Calculated properties

When the gas-phase dissociation SiH(NEt2)2 → Si(NEt2)2 + H is calculated with ωB97M-V//ωB97X-D3(BJ) (remark: not checked against measurements), the ΔE_diss(0 K) is 1.78 eV. We ran r²SCAN+rVV10 on the 180° domain wall parallel to (11-20) in MgS (wurtzite, P6_3mc) (the armchair inversion boundary, at -3% biaxial strain across the polar axis) (remark: not checked against measurements; small changes of the gap are unreliable) and found that its computed band gap (of a single domain, on the supercell's k-mesh) is 4.2 eV, its computed band gap (with the walls, on the supercell's k-mesh) is 4.3 eV, its valence band edge relative to the single-domain value is -0.02 eV and its conduction band offset relative to a single domain is 0.04 eV. We ran HSE06 on r²SCAN+rVV10 geometries on germanium-doped Hf0.5Zr0.5O2, monoclinic P21/c polymorph, 6.25% cation-site doping (clamped to the polar phase's (111) plane at -1% biaxial strain, in its own lowest orientation, one quasi-random Hf15Zr15Ge2O64 cell) (remark: not checked against measurements; the monoclinic phase is strongly distorted) and found that its HOMO offset relative to the polar Pca2_1 film, with levels aligned at the anions is -0.12 eV and its ΔE_C relative to the polar Pca21 film (aligned at the anions) is -0.02 eV. When an In atom (bonded to 6 O; 3.23 Å from the defect) at an O vacancy holding one H (charge +1; as H on metal; the missing O was bonded to 1 In and 2 Ga; nearest metals Ga at 1.8 Å, In at 2.0 Å, Ga at 2.7 Å, Ga at 3.0 Å and In at 3.2 Å) in amorphous In-Ga oxide (In:Ga = 1:1) is calculated with DFT-r2SCAN (remark: not checked against measurements; a learned potential made the glass; without the cell's charged background, about 0.2 eV higher per unit of positive charge; with the core hole its sign may differ), the ΔE_B(In 1s, initial state) with respect to the pristine-film In average is -0.10 eV and the In 1s binding energy shift in the initial-state approximation, relative to the same atom without the defect is -0.01 eV. We ran r²SCAN+rVV10 on CF3COOH adsorbed on clean W(110) (1.13 nm² cell) and found that its difference in cell dipole moment, after minus before adsorption (positive if its positive end points outward) is 0.04 e Å, its ΔΦ_ads is -0.08 eV, its adsorption-energy ZPE correction is -0.01 eV and its harmonic-limit adsorption entropy at 250 °C, 1 bar is -203 J/(mol K). We ran DFT-PBEsol on wurtzite-structure AlN containing 8.33 at.% magnesium and 8.33 at.% titanium relative to total cations ((0001) film at +3% biaxial strain, one quasi-random Al40Mg4Ti4N48 cell) (remark: the same calculation in r2SCAN+rVV10 missed its lab check) and found that its electronic dielectric constant in the basal plane is 5.09 and its electronic dielectric constant along [0001] is 5.49. When Al-doped tetragonal (P42/nmc) HfO2 with Al on 12.5% of cation sites and compensating vacancies on 3.12% of O sites (clamped to the polar phase's (111) plane at -2% biaxial strain, in its own lowest orientation, one quasi-random Hf28Al4O62 cell) is calculated with DFT (LDA) (remark: not checked against measurements; the tetragonal cell is distorted, and is tetragonal only on average), the computed band gap (counting any defect levels) is 4.1 eV. When the gas-phase reaction Sc(iBu)3 → Sc(iBu)2 + iBu is calculated with a collision-limit estimate on ωB97M-V//PBE0-D3(BJ) (remark: not checked against measurements), the log10(k∞,max/s⁻¹) at 200 °C is -12.4, the log10(k∞,max/s⁻¹) at 300 °C is -6.6 and the log10(k∞,max/s⁻¹) at 400 °C is -2.6. When a vacancy of Ge next to interstitial F in zinc-blende SiGe in F-43m (an ordered alloy, charge -1, spin 1, about Cs symmetry, nucleus: Si with 1 F at 1.63 Å and 3 Si at 2.34 Å, part of the defect, 4.12 Å from the atom with the most spin) is calculated with DD-PBE0 on HSE06 geometries, the site spin magnetisation (Voronoi-cell integration) is 0.003 electrons. We ran PBE0-D3(BJ) on gaseous NbCl2 and found that its Nb-Cl bond length (central atom to ligand) is 2.291 Å, its intrinsic atomic orbital charge on the central Nb is 0.77 e and its QTAIM charge on the central Nb is 1.26 e. When one He atom in amorphous Si4O5N2 (at one cell's bottleneck, in a ring of 7 Si, 3 N and 4 O atoms, centred 2.21 Å from the nearest atom of the undisturbed glass, closest contact He to O 2.33 Å) is calculated with r²SCAN on r²SCAN+rVV10 geometries (remark: not checked against measurements; a learned potential made the glass), the gas permeation barrier, taken as the maximum insertion energy along the easiest path through the glass with respect to the free gas is 0.25 eV and the diffusion barrier (highest point on the lowest-barrier path through the glass, relative to the lowest-energy site) is 0.24 eV. When an O atom (bonded to 2 Ga and 2 Zn; 3.20 Å from the defect) at an O vacancy (charge +2; the missing O was bonded to 1 In, 1 Ga and 1 Zn; nearest metals Zn at 2.4 Å, In at 2.5 Å, Ga at 2.8 Å, Zn at 3.1 Å and Zn at 3.3 Å) in amorphous oxide with a metal composition of In:Ga:Zn = 1:3:2 is calculated with DFT-r2SCAN (remark: such values missed their lab check; a learned potential made the glass), the C_Q (e²qQ/h) of ¹⁷O is 2.07 MHz and the EFG tensor asymmetry is 0.54. We ran RPBE on r²SCAN geometries on germanium incorporated on the titanium sublattice (GeTi) in tetragonal titanium trialuminide (TiAl3) in I4/mmm (remark: not checked against measurements) and found that its solution energy of Ge relative to bulk Ge and bulk Ti is 2.60 eV. When the fragmentation of surface-bound CH2C into surface-bound CH2 and a carbon adatom on the silicon-terminated (021) face of C49 TiSi2 (axes chosen so that a < c < b) is calculated with harmonic transition-state theory on optB88-vdW//rev-vdW-DF2 (remark: the same calculation in rev-vdW-DF2 missed its lab check on barriers), the log10 of the forward rate constant in s⁻¹ at 200 °C is 2.8, the log10 of the forward rate constant in s⁻¹ at 300 °C is 4.5, the log10 of the forward rate constant in s⁻¹ at 400 °C is 5.8 and the lg(k_rev/s⁻¹) at 300 °C, site-normalised, unit coverages is 0.6. When interstitial C at the coincidence interface of tetragonal MoSi2(110) with bcc Ta(110) (one solute atom per 1.06 nm², matched at 3:7 surface cells, rotated by 24.7°, Ta strained by 1.4% and -3.1%) is calculated with RPBE (remark: not checked against measurements; an idealized interface, with no sites tried inside the Ta), the most negative segregation energy from an interstitial site in bulk MoSi2 (negative if segregation is favoured) is -4.56 eV. We ran DFT-r2SCAN on an O atom (bonded to 3 In and 1 Zn; 2.49 Å from the defect) at an O vacancy (charge +2; the missing O was bonded to 3 In and 1 Zn; nearest metals In at 2.2 Å, Zn at 2.3 Å, In at 2.4 Å, In at 2.6 Å and Ga at 3.1 Å) in amorphous InGaZnO4 (a-InGaZnO4) (remark: such values missed their lab check; a learned potential made the glass) and found that its C_Q (e²qQ/h) of ¹⁷O is 2.91 MHz and its EFG tensor asymmetry is 0.23. We ran B2GP-PLYP-D3(BJ)//ωB97X-D3(BJ) on the gas-phase dissociation SiF2(OEt) → SiF2 + OEt (remark: not checked against measurements; a structure keeps a stray imaginary mode) and found that its ΔE_diss(0 K) is 2.92 eV. We ran r²SCAN-D4//ωB97X-D3(BJ) on the gas-phase dissociative electron attachment e⁻ + FeCpCl(CO) → FeCl(CO)⁻ + Cp (remark: not checked against measurements; a ground state's spin is unsure) and found that its thermochemical threshold E_th(0 K) is 1.19 eV. We ran DFT (LDA) on Fe-doped tetragonal (P42/nmc) HfO2 with Fe on 18.8% of cation sites and compensating vacancies on 4.69% of O sites (stress-free, one quasi-random Hf26Fe6O61 cell) (remark: not checked against measurements; the tetragonal cell is distorted, and is tetragonal only on average) and found that its minimum pseudocubic lattice parameter is 4.984 Å, its b_pc (a_pc ≤ b_pc ≤ c_pc) is 5.011 Å and its maximum pseudocubic lattice parameter is 5.066 Å. When an H atom (neighbours In at 1.95 Å (which has 5 O), In at 1.96 Å (5 O); nearest O at 2.60 and 2.77 Å) at an O vacancy holding one H (charge +1; as H on metal; the missing O was bonded to 3 In and 1 Ga; nearest metals In at 2.2 Å, In at 2.3 Å, Zn at 2.8 Å, In at 2.8 Å and Ga at 3.3 Å) in amorphous In-Ga-Zn oxide (In:Ga:Zn = 4:1:1) is calculated with LAK on r²SCAN geometries (remark: such values missed their lab check, which had only other elements; a learned potential made the glass), the ²H quadrupolar coupling constant (C_Q) is 0.034 MHz and the EFG tensor asymmetry is 0.78. We ran RPBE ΔSCF on r²SCAN+rVV10 geometries on a surface Ir atom (bonded to 6 O; 1.2 Å below the surface's top heavy atom; one of 6 alike) of bare IrO2 (110) substrate (remark: its lab check passed, but had no case like this; the thin slab distorts; its calibration, in a metal, may not carry over) and found that its E_B(Ir 4f7/2) (E_F = 0, calibrated to one experimental line) is 61.71 eV. We ran DFT-r2SCAN on the C atom occupying a grain-boundary interstice in hcp Ru, asymmetric 70° boundary, (10 -6 -4 1)/(8 -6 -2 -9) (site ranked 69 of 94 from the most stable by a learned potential, 0.99 solute atoms per nm²) (remark: not checked against measurements) and found that its segregation energy E_seg, referenced to the lowest-energy site in bulk Ru (negative means segregation is favorable) is -0.12 eV. We ran HSE06 on r²SCAN geometries on an O atom (bonded to 2 Ga and 2 Zn; 2.84 Å from the defect) at interstitial H (charge +1; as a hydroxyl; nearest metals Zn at 2.4 Å, Ga at 2.6 Å, Ga at 2.6 Å, Zn at 2.8 Å and Zn at 2.8 Å) in a-GaZnO (Ga:Zn = 5:1) (remark: such values missed their lab check; a learned potential made the glass) and found that its C_Q (e²qQ/h) of ¹⁷O is 3.21 MHz. When Mo(C6H6)2 adsorbed on a full inhibitor layer of (dimethylamino)trimethylsilane (bound by SiMe3(NMe2) + H* → SiC3H9* + C2H7N; 2.8 per nm²) on amorphous SiO2 with 4.1 OH/nm² (1.45 nm² cell) is calculated with ωB97M-V//r²SCAN+rVV10 (remark: not checked against measurements; a structure isn't fully relaxed; one patch of a glass that a learned potential made; the slab has a lower form), the molecular E_ads, negative for exothermic adsorption is -0.72 eV. When Ge–N bond scission by HCl(aq) in the Ge(OH)3-NHGe(OH)3 cluster model of an oxidized Ge nitride surface (3 further explicit waters, etchant at 1 mol/L, its parts already together, associative path) is calculated with B3LYP-D4/C-PCM (remark: this method missed its lab check), the Gibbs free energy at 25 °C of the upper point relative to the lower point (points taken from the ωB97M-V barrier) is 27.9 kJ mol⁻¹. When the gas-phase dissociation GaMe(SH) → GaMe + SH is calculated with PBE0-D3(BJ)//ωB97X-D3(BJ) (remark: not checked against measurements), the ΔE_diss(0 K) is 2.14 eV. When the Br-loss channel forming Ni(NH2)⁻ in DEA to gaseous NiBr(NH2) is calculated with CCSD(T)//ωB97X-D3(BJ) (remark: not checked against measurements; a ground state's spin is unsure; an electronic state is unsure), the thermochemical threshold E_th(0 K) is 2.93 eV. We ran LAK on Nb3Ni2Si in Fd-3m (r2SCAN structure) and found that its ballistic-limit conductance per cross-sectional area, current crossing the (001) plane is 0.256 ×10¹⁵ S/m², its ballistic-limit conductance per cross-sectional area, current crossing the (110) plane is 0.260 ×10¹⁵ S/m² and its ballistic-limit conductance per cross-sectional area, current crossing the (111) plane is 0.265 ×10¹⁵ S/m². We ran RPBE//r²SCAN+rVV10 on the reaction GeH2* → Ge* + H2(g) (elimination from an adsorbed fragment; the group's H leaves with one of its own H atoms) bridging the two atoms of one dimer (Ge and Ge) on otherwise bare Ge(001)-(2×1) (2.56 nm² cell) (remark: not checked against measurements; the surface rearranged as it relaxed) and found that its reaction energy to the separated products is 0.18 eV, its energy change of reaction up to the adsorbed products is 0.21 eV and its desorption energy E_des (gaseous product) is -0.03 eV. When gaseous SiOCl(OH)⁻ (doublet, anion of: chloro(hydroxo)oxosilicon) is calculated with ωB97X-D3(BJ), the smallest silicon–oxygen internuclear separation (central atom to ligand) is 1.553 Å, the longest Si(center)–O(ligand) distance is 1.695 Å, the R_Si–Cl is 2.181 Å, the smallest ∠(Cl–Si–O) is 101 deg, the ∠(Cl–Si–O)_max is 116 deg and the oxygen–silicon–oxygen angle is 115 deg. When the gas-phase reaction SiH2(NEt2)2 + HF → SiHF(NEt2)2 + H2 is calculated with transition-state theory on ωB97M(2)//PBE0-D3(BJ) (remark: not checked against measurements; the barrier from the reactants' complex may be much higher), the log10(k_obs/s⁻¹) under pseudo-first-order conditions, 100 Pa co-reactant, 200 °C is -9.5, the log10(k_obs/s⁻¹) under pseudo-first-order conditions, 100 Pa co-reactant, 300 °C is -7.5 and the log10(k_obs/s⁻¹) under pseudo-first-order conditions, 100 Pa co-reactant, 400 °C is -6.1. When the second transition state in the aqueous cleavage of the Si-O bond of SiF2-O in the ring SiF2O(SiH2O)2 (a cluster model of strained SiO2) by OH⁻ (3 further explicit waters, etchant at 1 mol/L, associative path; at this point: Si-O breaks) is calculated with ωB97M-V/SMD//B3LYP-D4, the Wiberg bond index of the Si–O bond to the leaving group is 0.19, the IAO charge on the central Si atom is 2.00 e and the leaving-oxygen IAO charge is -1.04 e.